[r2SCAN meta-GGA] RuNiLa2O6 (P21/c, no. 14), (1 1 1) surface, 4 O termination above O, from the bulk band edges: CBM depth below vacuum = 4.3 eV